Sc2S2IBr in Pmm2 was studied in r2SCAN+rVV10, where its energy per unit area required to peel a layer from the bulk equals 13.3 meV Å⁻², its E_exf per atom equals 43 meV atom⁻¹ and its vacuum level difference between the two sides of the monolayer equals 0.16 eV. Within r2SCAN+rVV10, Ge3As2Se6 in R-3m is found to have an energy per unit area required to peel a layer from the bulk of 20.2 meV Å⁻², an E_exf per atom of 24 meV atom⁻¹, a depth of the monolayer valence band maximum below the vacuum level of 4.92 eV and an electron affinity EEA of the free-standing monolayer of 4.48 eV. AlSiS in No. 166 was studied in r2SCAN+rVV10, where its energy per unit area required to peel a layer from the bulk equals 15.3 meV Å⁻², its E_exf per atom equals 30 meV atom⁻¹, its depth of the monolayer valence band maximum below the vacuum level equals 4.79 eV and its electron affinity EEA of the free-standing monolayer equals 3.55 eV. Within r2SCAN+rVV10, BaCaPtAl in R3m is found to have an energy per unit area required to peel a layer from the bulk of 39.1 meV Å⁻², an E_exf per atom of 157 meV atom⁻¹, an exfoliation energy relative to a lower-energy bulk stacking of 40.0 meV Å⁻², a Fermi-level DOS of the isolated layer of 0.88 per eV per atom and a vacuum level difference between the two sides of the monolayer of 0.19 eV. NiBrCl in No. 31 was studied in r2SCAN+U+rVV10, where its energy per unit area required to peel a layer from the bulk equals 14.0 meV Å⁻², its E_exf per atom equals 51 meV atom⁻¹, its depth of the monolayer valence band maximum below the vacuum level equals 7.14 eV and its electron affinity EEA of the free-standing monolayer equals 4.48 eV. Within r2SCAN+rVV10, C6H4CdN4S2 in No. 11 is found to have an energy per unit area required to peel a layer from the bulk of 14.6 meV Å⁻², an E_exf per atom of 30 meV atom⁻¹, a depth of the monolayer valence band maximum below the vacuum level of 5.74 eV, an electron affinity EEA of the free-standing monolayer of 3.11 eV and a layer thickness z_max − z_min from atomic coordinates of 6.61 Å. Within r2SCAN+rVV10, C14H15O22S4Sc3 in No. 2 is found to have an energy per unit area required to peel a layer from the bulk of 25.1 meV Å⁻², an E_exf per atom of 38 meV atom⁻¹, an exfoliation energy without layer relaxation of 38.4 meV Å⁻² and a depth of the monolayer valence band maximum below the vacuum level of 8.01 eV. Within r2SCAN+rVV10, ZrGeTe3Se in No. 36 is found to have an energy per unit area required to peel a layer from the bulk of 19.9 meV Å⁻², an E_exf per atom of 72 meV atom⁻¹, a depth of the monolayer valence band maximum below the vacuum level of 5.18 eV and an electron affinity EEA of the free-standing monolayer of 4.16 eV. Within r2SCAN+rVV10, UTeO5 in No. 57 is found to have an energy per unit area required to peel a layer from the bulk of 44.7 meV Å⁻², an E_exf per atom of 126 meV atom⁻¹, an exfoliation energy without layer relaxation of 56.9 meV Å⁻² and a depth of the monolayer valence band maximum below the vacuum level of 6.96 eV. Cu2ReCl6 in No. 148 was studied in r2SCAN+rVV10, where its energy per unit area required to peel a layer from the bulk equals 18.4 meV Å⁻², its E_exf per atom equals 68 meV atom⁻¹ and its depth of the monolayer valence band maximum below the vacuum level equals 5.95 eV. Within r2SCAN+U+rVV10, Ni3Si2O5(OH)4 in P31m is found to have an energy per unit area required to peel a layer from the bulk of 38.1 meV Å⁻², an E_exf per atom of 51 meV atom⁻¹, an exfoliation energy without layer relaxation of 47.1 meV Å⁻², a vacuum level difference between the two sides of the monolayer of 3.66 eV and a net magnetisation M of the isolated layer of 6 μB per formula unit. Within r2SCAN+U+rVV10, Ag3NiBr8 in No. 12 is found to have an energy per unit area required to peel a layer from the bulk of 15.5 meV Å⁻², an E_exf per atom of 68 meV atom⁻¹, a Fermi-level DOS of the isolated layer of 0.45 per eV per atom, a monolayer work function of 6.56 eV and a net magnetisation M of the isolated layer of 3.97 μB per formula unit. Within r2SCAN+rVV10, Nb3SI6Br in P3m1 is found to have an energy per unit area required to peel a layer from the bulk of 18.0 meV Å⁻², an E_exf per atom of 80 meV atom⁻¹, a vacuum level difference between the two sides of the monolayer of 0.87 eV, a layer thickness z_max − z_min from atomic coordinates of 3.57 Å and a single-layer strain on separation from the parent crystal of -0.2 %. Within r2SCAN+rVV10, Sr(PF6)2 in No. 115 is found to have an energy per unit area required to peel a layer from the bulk of 9.4 meV Å⁻², an E_exf per atom of 18 meV atom⁻¹, a depth of the monolayer valence band maximum below the vacuum level of 10.92 eV, an electron affinity EEA of the free-standing monolayer of 1.94 eV and a layer thickness z_max − z_min from atomic coordinates of 7.01 Å. Within r2SCAN+rVV10, Nb2PtSe4S2 in C2/m is found to have an energy per unit area required to peel a layer from the bulk of 22.2 meV Å⁻², an E_exf per atom of 77 meV atom⁻¹, a Fermi-level DOS of the isolated layer of 0.18 per eV per atom, a single-layer band overlap of 0.66 eV and a monolayer work function of 5.24 eV. PuSe2Br2 in No. 2 was studied in r2SCAN+rVV10, where its energy per unit area required to peel a layer from the bulk equals 13.9 meV Å⁻², its E_exf per atom equals 65 meV atom⁻¹ and its depth of the monolayer valence band maximum below the vacuum level equals 6.19 eV. Within r2SCAN+rVV10, ordered SnSe1.5S0.5 in No. 2 is found to have an energy per unit area required to peel a layer from the bulk of 15.4 meV Å⁻², an E_exf per atom of 64 meV atom⁻¹ and an exfoliation energy relative to a lower-energy bulk stacking of 16.7 meV Å⁻². Within r2SCAN+rVV10, Fe2NbTe3 in No. 11 is found to have an energy per unit area required to peel a layer from the bulk of 21.4 meV Å⁻², an E_exf per atom of 72 meV atom⁻¹, a Fermi-level DOS of the isolated layer of 0.19 per eV per atom, a single-layer band overlap of 0.61 eV and a monolayer work function of 4.57 eV. Ba2AgGa in R3m was studied in r2SCAN+rVV10, where its energy per unit area required to peel a layer from the bulk equals 25.5 meV Å⁻², its E_exf per atom equals 123 meV atom⁻¹, its Fermi-level DOS of the isolated layer equals 0.17 per eV per atom, its single-layer band overlap equals 0.28 eV and its monolayer work function equals 2.40 eV. PdPoCl2 in No. 11 was studied in r2SCAN+rVV10, where its energy per unit area required to peel a layer from the bulk equals 21.8 meV Å⁻², its E_exf per atom equals 72 meV atom⁻¹ and its depth of the monolayer valence band maximum below the vacuum level equals 7.24 eV. Within r2SCAN+rVV10, LiIn(IO3)4 in No. 2 is found to have an energy per unit area required to peel a layer from the bulk of 38.1 meV Å⁻², an E_exf per atom of 66 meV atom⁻¹ and a depth of the monolayer valence band maximum below the vacuum level of 7.24 eV. Within r2SCAN+rVV10, La2NI2Cl in No. 12 is found to have an energy per unit area required to peel a layer from the bulk of 16.4 meV Å⁻², an E_exf per atom of 61 meV atom⁻¹ and a depth of the monolayer valence band maximum below the vacuum level of 6.17 eV. Sr2IrGe in No. 160 was studied in r2SCAN+rVV10, where its energy per unit area required to peel a layer from the bulk equals 45.0 meV Å⁻², its E_exf per atom equals 178 meV atom⁻¹, its Fermi-level DOS of the isolated layer equals 0.89 per eV per atom, its monolayer work function equals 2.90 eV and its net magnetisation M of the isolated layer equals 0.30 μB per formula unit. ZrTe3 in P21/m was studied in r2SCAN+rVV10, where its energy per unit area required to peel a layer from the bulk equals 23.5 meV Å⁻², its E_exf per atom equals 68 meV atom⁻¹, its Fermi-level DOS of the isolated layer equals 0.29 per eV per atom, its single-layer band overlap equals 0.61 eV and its monolayer work function equals 5.09 eV. AgAs2Br in No. 156 was studied in r2SCAN+rVV10, where its energy per unit area required to peel a layer from the bulk equals 38.4 meV Å⁻², its E_exf per atom equals 115 meV atom⁻¹, its vacuum level difference between the two sides of the monolayer equals 2.60 eV, its layer thickness z_max − z_min from atomic coordinates equals 5.36 Å and its single-layer strain on separation from the parent crystal equals -0.6 %. ordered TaSe1.5S0.5 in No. 2 was studied in r2SCAN+rVV10, where its energy per unit area required to peel a layer from the bulk equals 21.9 meV Å⁻², its E_exf per atom equals 75 meV atom⁻¹, its exfoliation energy relative to a lower-energy bulk stacking equals 23.6 meV Å⁻², its Fermi-level DOS of the isolated layer equals 0.48 per eV per atom and its monolayer work function equals 4.87 eV. ReOF2 in C2/m was studied in r2SCAN+rVV10, where its energy per unit area required to peel a layer from the bulk equals 18.0 meV Å⁻², its E_exf per atom equals 45 meV atom⁻¹, its Fermi-level DOS of the isolated layer equals 0.15 per eV per atom, its monolayer work function equals 7.17 eV and its layer thickness z_max − z_min from atomic coordinates equals 4.57 Å. NaPdBr4 in No. 14 was studied in r2SCAN+rVV10, where its energy per unit area required to peel a layer from the bulk equals 15.0 meV Å⁻², its E_exf per atom equals 69 meV atom⁻¹, its depth of the monolayer valence band maximum below the vacuum level equals 6.77 eV and its electron affinity EEA of the free-standing monolayer equals 5.98 eV. Within r2SCAN+rVV10, Co3PdSe8 in No. 12 is found to have an energy per unit area required to peel a layer from the bulk of 37.7 meV Å⁻², an E_exf per atom of 137 meV atom⁻¹, an exfoliation energy without layer relaxation of 48.8 meV Å⁻², an exfoliation energy relative to a lower-energy bulk stacking of 38.3 meV Å⁻² and a Fermi-level DOS of the isolated layer of 0.63 per eV per atom. Within r2SCAN+rVV10, PtPS in No. 60 is found to have an energy per unit area required to peel a layer from the bulk of 25.8 meV Å⁻², an E_exf per atom of 69 meV atom⁻¹ and a depth of the monolayer valence band maximum below the vacuum level of 6.16 eV. CuGeSe3 in No. 12 was studied in r2SCAN+rVV10, where its energy per unit area required to peel a layer from the bulk equals 21.6 meV Å⁻², its E_exf per atom equals 50 meV atom⁻¹, its Fermi-level DOS of the isolated layer equals 0.32 per eV per atom, its monolayer work function equals 5.34 eV and its net magnetisation M of the isolated layer equals 0.37 μB per formula unit. Within r2SCAN+rVV10, Ti3Se2 in I4/mmm is found to have an energy per unit area required to peel a layer from the bulk of 27.6 meV Å⁻², an E_exf per atom of 62 meV atom⁻¹, a Fermi-level DOS of the isolated layer of 0.38 per eV per atom, a monolayer work function of 4.31 eV and a layer thickness z_max − z_min from atomic coordinates of 5.29 Å.